Computed values

According to r2SCAN+rVV10, Na8Cd in I4/mmm has a net magnetic moment of 0.00 μB per atom.
According to DFT-r2SCAN, the (110) surface of KFeO2 in I-42d has a surface energy of 1.01 J/m².
At the DFT-r2SCAN level, Ce3GeO8(112) in I-42m shows a surface energy of 1.03 J/m².
According to r2SCAN+rVV10, SrCuTeF(102) in P4/nmm has a surface energy of 0.50 J/m².
According to DFT-r2SCAN, Sr4PdCu3 in Pmm2 has a volume of 28.1 Å³ per atom.
At the DFT-r2SCAN level, beta-europium orthosilicate shows a shear modulus of 48 GPa and a Young's modulus of 122 GPa.
At the DFT-r2SCAN level, CsCeSiSe4 in P212121 shows a density of 4.55 g/cm³, an energy above competing phases of -53 meV/atom and a cohesive energy of 4.28 eV/atom. In experiments on CsCeSiSe4 (orthorhombic), the density is 4.727 g/cm³ (single crystal, calculated from X-ray cell).
According to DFT-r2SCAN, BaYZn3GaO7 in P63mc (remark: without LO-TO splitting) has a highest zone-center phonon frequency of 685 cm⁻¹.
According to r2SCAN+rVV10, BiCuPtS3 in P212121 has a bulk modulus of 79 GPa.
According to DFT-r2SCAN, Fe2Al9(111) in P21/c has a work function of 4.11 eV.
At the DFT-r2SCAN level, BiRuO4 in P21/c shows a volume of 12.6 Å³ per atom.
At the DFT-r2SCAN level, MgHg3S4 in I-42m shows a formation energy of -0.56 eV per atom.
At the G₀W₀@r2SCAN, with spin-orbit coupling where it matters, at 300 K level, AgIn2AsTe2 in I-4m2 shows a density-of-states mass of the holes by G0W0 of 0.27 mₑ.
At the r2SCAN with the gap of HSE06, with independent particles level, pyrochlore Y2Pt2O7 (gap: HSE06, wavelength: 225, period: 100, width: 30, height: 150) shows a film's refractive index n at 225 nm of 2.76 and a film's extinction coefficient k at 225 nm of 1.54.
According to G₀W₀@r2SCAN, Cu2HfGa in Fm-3m has a lifetime of electrons at 2 eV by G0W0 of 10.8 fs, an inelastic mean free path of electrons at 2 eV by G0W0 of 4.1 nm, an inelastic mean free path of electrons at 5 eV by G0W0 of 1.3 nm, a lifetime of holes at 2 eV by G0W0 of 14.7 fs and an inelastic mean free path of holes at 2 eV by G0W0 of 8.25 nm.
At the r2SCAN+rVV10 level, SrHBr in P4/nmm shows a shear modulus of 24 GPa and a Young's modulus of 61 GPa.